DFT results

We ran r²SCAN+rVV10 on UZr2Se6 (P-31m, No. 162) and found that its 6d-projected electron count per U site in the occupied bands is 2.5, its 5f-projected electron count per U site in the occupied bands is 2.9, its VBM-referenced center of mass of the occupied U 5f partial DOS is -1.04 eV, its 4d-projected electron count per Zr site in the occupied bands is 2.6, its 4p-projected electron count per Se site in the occupied bands is 4.4 and its VBM-referenced center of mass of the occupied Se 4p partial DOS is -2.89 eV. We ran r²SCAN+rVV10 on Ba3Bi2Te2S4 (R-3m, No. 166) and found that its 5p-projected electron count per Ba site in the occupied bands is 6.0, its VBM-referenced center of mass of the occupied Ba 5p partial DOS is -12.63 eV, its 6s-projected electron count per Bi site in the occupied bands is 2.0, its VBM-referenced center of mass of the occupied Bi 6s partial DOS is -10.46 eV, its 6p-projected electron count per Bi site in the occupied bands is 2.5 and its 5s-projected electron count per Te site in the occupied bands is 1.9. When C10H18P2Pb (C2/c, No. 15) is calculated with r²SCAN+rVV10, the 3p-projected electron count per P site in the occupied bands is 3.1, the VBM-referenced center of mass of the occupied P 3p partial DOS is -2.84 eV, the 1s-projected electron count per H site in the occupied bands is 0.6 and the VBM-referenced center of mass of the occupied H 1s partial DOS is -5.29 eV. When LuZn3GaO6 (R3m, No. 160) is calculated with DFT-r2SCAN, the 5d-projected electron count per Lu site in the occupied bands is 1.2, the VBM-referenced center of mass of the occupied Lu 5d partial DOS is -2.98 eV, the 4f-projected electron count per Lu site in the occupied bands is 14, the VBM-referenced center of mass of the occupied Lu 4f partial DOS is -1.73 eV, the 3d-projected electron count per Zn site in the occupied bands is 9.9 and the VBM-referenced center of mass of the occupied Zn 3d partial DOS is -4.39 eV. When MgFeV(P2O7)2 (P1) is calculated with r²SCAN+U, the 2p-projected electron count per O site in the occupied bands is 5.1 and the VBM-referenced center of mass of the occupied O 2p partial DOS is -4.56 eV. When La3Au3Sb4 (I-43d, No. 220) is calculated with r²SCAN+rVV10, the 5d-projected electron count per La site in the occupied bands is 2.2, the VBM-referenced center of mass of the occupied La 5d partial DOS is -2.50 eV, the 4f-projected electron count per La site in the occupied bands is 0.2, the VBM-referenced center of mass of the occupied La 4f partial DOS is -1.73 eV, the 5d-projected electron count per Au site in the occupied bands is 9.5 and the VBM-referenced center of mass of the occupied Au 5d partial DOS is -4.90 eV. When RhPd2Bi4 (C2/m) is calculated with DFT-r2SCAN, the 4d-projected electron count per Rh site in the occupied bands is 8.5, the Rh 4d-band center vs. E_F (occupied states) is -2.47 eV, the 4d-projected electron count per Pd site in the occupied bands is 9.3, the Pd 4d-band center vs. E_F (occupied states) is -3.29 eV, the 6s-projected electron count per Bi site in the occupied bands is 1.8 and the Bi 6s-band center vs. E_F (occupied states) is -11.12 eV. We ran r²SCAN+U on CuRhO3 (Cmmm, No. 65) and found that its 3d-projected electron count per Cu site in the occupied bands is 9.2, its Cu 3d-band center vs. E_F (occupied states) is -4.17 eV, its 4d-projected electron count per Rh site in the occupied bands is 7.0, its Rh 4d-band center vs. E_F (occupied states) is -3.05 eV, its 2p-projected electron count per O site in the occupied bands is 4.9 and its O 2p-band center vs. E_F (occupied states) is -4.27 eV. When La3Ti2TaO11 (Pmc21) is calculated with DFT-r2SCAN, the 5d-projected electron count per Ta site in the occupied bands is 2.3, the VBM-referenced center of mass of the occupied Ta 5d partial DOS is -3.48 eV, the 2p-projected electron count per O site in the occupied bands is 4.8 and the VBM-referenced center of mass of the occupied O 2p partial DOS is -1.92 eV. When Ca4ZnCoSi4O14 (P-4, No. 81) is calculated with r²SCAN+U, the 3d-projected electron count per Zn site in the occupied bands is 9.9, the VBM-referenced center of mass of the occupied Zn 3d partial DOS is -4.59 eV, the 3d-projected electron count per Co site in the occupied bands is 7.2, the VBM-referenced center of mass of the occupied Co 3d partial DOS is -2.29 eV, the 3p-projected electron count per Si site in the occupied bands is 0.9 and the VBM-referenced center of mass of the occupied Si 3p partial DOS is -5.09 eV. When FrCeAuSe3 (Cmcm, No. 63) is calculated with r²SCAN+rVV10, the 5d-projected electron count per Ce site in the occupied bands is 2.2, the 4f-projected electron count per Ce site in the occupied bands is 1.1, the VBM-referenced center of mass of the occupied Ce 4f partial DOS is -0.79 eV, the 5d-projected electron count per Au site in the occupied bands is 9.6, the VBM-referenced center of mass of the occupied Au 5d partial DOS is -3.58 eV and the 4p-projected electron count per Se site in the occupied bands is 4.6. When HfPd2Au (P4/mmm, No. 123) is calculated with DFT-r2SCAN, the 5d-projected electron count per Hf site in the occupied bands is 2.8, the Hf 5d-band center vs. E_F (occupied states) is -3.31 eV, the 4d-projected electron count per Pd site in the occupied bands is 9.2, the Pd 4d-band center vs. E_F (occupied states) is -3.54 eV, the 5d-projected electron count per Au site in the occupied bands is 9.7 and the Au 5d-band center vs. E_F (occupied states) is -4.81 eV. When Hf2Pd3Cu3 (R32, No. 155) is calculated with DFT-r2SCAN, the 5d-projected electron count per Hf site in the occupied bands is 3.1, the Hf 5d-band center vs. E_F (occupied states) is -2.56 eV, the 4d-projected electron count per Pd site in the occupied bands is 9.3, the Pd 4d-band center vs. E_F (occupied states) is -3.29 eV, the 3d-projected electron count per Cu site in the occupied bands is 9.7 and the Cu 3d-band center vs. E_F (occupied states) is -3.01 eV. When Ag9ZnAl2 (P4/mmm, No. 123) is calculated with DFT-r2SCAN, the 4d-projected electron count per Ag site in the occupied bands is 9.8, the Ag 4d-band center vs. E_F (occupied states) is -5.23 eV, the 3d-projected electron count per Zn site in the occupied bands is 10, the Zn 3d-band center vs. E_F (occupied states) is -7.73 eV, the 3p-projected electron count per Al site in the occupied bands is 2.6 and the Al 3p-band center vs. E_F (occupied states) is -3.51 eV. When cubic KCdF3 (Pm-3m, No. 221) is calculated with DFT-r2SCAN, the 3p-projected electron count per K site in the occupied bands is 6.0, the VBM-referenced center of mass of the occupied K 3p partial DOS is -11.41 eV, the 4d-projected electron count per Cd site in the occupied bands is 9.9, the VBM-referenced center of mass of the occupied Cd 4d partial DOS is -5.20 eV, the 2p-projected electron count per F site in the occupied bands is 5.8 and the VBM-referenced center of mass of the occupied F 2p partial DOS is -2.20 eV. We ran r²SCAN+rVV10 on ReO2F3 (P2_1/c, No. 14) and found that its 5d-projected electron count per Re site in the occupied bands is 3.7, its VBM-referenced center of mass of the occupied Re 5d partial DOS is -4.46 eV, its 2p-projected electron count per O site in the occupied bands is 4.4, its VBM-referenced center of mass of the occupied O 2p partial DOS is -1.85 eV, its 2p-projected electron count per F site in the occupied bands is 5.5 and its VBM-referenced center of mass of the occupied F 2p partial DOS is -2.72 eV.